Calculated properties

Compound  Space group  Case  measured  Functional  Remark  Result
Sc3PdO  Cmcm  neutral Sc vacancy (15-fold site), 30-atom cell  -  vdW-DF2  -  density of states within about 0.4 eV of the Fermi level 0.844 states/eV per atom
Mg2Ga  P63/mmc  (10-10) surface, 10.8 Å film  -  r2SCAN meta-GGA  -  surface energy 0.60 J/m2
Sr2AuZn3  Fmmm  neutral Zn vacancy (site 1 of 2), 36-atom cell, from the pure elements  -  r2SCAN meta-GGA  -  formation energy 0.68 eV
HP-clinoenstatite MgO3Si  -  point defect As_Si, 1 in 8  undoped MgO3Si (enstatite, Pbca): band gap 8.8 eV (300 K, normal-incidence specular reflectance)  HSE12  doubtful  theoretical widest gap near the Fermi level 2.583 eV
AgAl2SiSr  Imm2  (010) surface, 8.8 Å film  -  r2SCAN meta-GGA  -  surface energy 0.93 J/m2
Ti2Pd3  Cmcm  -  -  vdW-DF3-opt1  doubtful: it includes the strain energy of another functional's geometry  formation energy -0.63 eV/atom
KRhTe2  P-3m1  -  -  PET-OMAD-S (machine-learned potential)  without LO-TO splitting  highest zone-center phonon frequency 195 cm-1
Ba3Zr2TaO9  P-3m1  F substituting for O (next to 2 Zr), 1 in 18  -  SevenNet-l3i5 (machine-learned potential)  -  substitution energy 0.93 eV